Simulation summary

ZrO₂ covered by Cr₃Hf was studied in r2SCAN (remark: a learned potential made the glass; this method failed a lab check: effective work function on HfO₂), where its effective workfunction Φ_eff equals 3.84 eV.
Al₂O₃ covered by AlZr was studied in r2SCAN (remark: a learned potential made the glass; this method failed a lab check: effective work function on HfO₂), where its effective workfunction Φ_eff equals 3.73 eV.
CaPt on amorphous ZrO2 was studied in r2SCAN (remark: a learned potential made the glass; this method failed a lab check: effective work function on HfO₂), where its effective workfunction Φ_eff equals 3.63 eV.
ZrO₂ covered by BeMg was studied in r2SCAN (remark: a learned potential made the glass; this method failed a lab check: effective work function on HfO₂), where its effective workfunction Φ_eff equals 3.51 eV.
Within r2SCAN, HfO₂ covered by Ta₃Mo (remark: a learned potential made the glass; this method failed a lab check: effective work function on HfO₂) is found to have an effective workfunction Φ_eff of 3.75 eV.
Within r2SCAN, SiO₂ covered by LaW (remark: a learned potential made the glass) is found to have an effective workfunction Φ_eff of 3.19 eV, a separated-electrode WF of 2.64 eV and an unrelaxed work of separation of 2.23 J m⁻².
Within r2SCAN, Lu3Al on amorphous Al2O3 (remark: a learned potential made the glass; this method failed a lab check: effective work function on HfO₂) is found to have an effective workfunction Φ_eff of 3.46 eV.
Within r2SCAN, Al₂O₃ covered by Re₃Zr (remark: a learned potential made the glass; this method failed a lab check: effective work function on HfO₂) is found to have an effective workfunction Φ_eff of 3.89 eV.
Within r2SCAN, Cu3Cd on amorphous SiO2 (remark: a learned potential made the glass) is found to have an effective workfunction Φ_eff of 3.79 eV, a separated-electrode WF of 4.08 eV and an unrelaxed work of separation of 0.199 J m⁻².
Within r2SCAN, SiO₂ covered by Hf₃Rh (remark: a learned potential made the glass) is found to have an effective workfunction Φ_eff of 3.70 eV, a separated-electrode WF of 3.43 eV and an unrelaxed work of separation of 2.91 J m⁻².
ZrO₂ covered by Hf₃Ru was studied in r2SCAN (remark: a learned potential made the glass; this method failed a lab check: effective work function on HfO₂), where its effective workfunction Φ_eff equals 3.68 eV.
Within r2SCAN, HfO₂ covered by Ba₃Ag (remark: a learned potential made the glass; this method failed a lab check: effective work function on HfO₂) is found to have an effective workfunction Φ_eff of 3.26 eV.
Within r2SCAN, Al₂O₃ covered by In₃Hf (remark: a learned potential made the glass; this method failed a lab check: effective work function on HfO₂) is found to have an effective workfunction Φ_eff of 4.01 eV.
AuCo on amorphous Al2O3 was studied in r2SCAN (remark: a learned potential made the glass; this method failed a lab check: effective work function on HfO₂), where its effective workfunction Φ_eff equals 4.78 eV.
SiO₂ covered by BiCd was studied in r2SCAN (remark: a learned potential made the glass), where its effective workfunction Φ_eff equals 4.04 eV, its separated-electrode WF equals 4.13 eV and its unrelaxed work of separation equals 0.045 J m⁻².
ZrO₂ covered by Pt₃Pd was studied in r2SCAN (remark: a learned potential made the glass; this method failed a lab check: effective work function on HfO₂), where its effective workfunction Φ_eff equals 5.09 eV.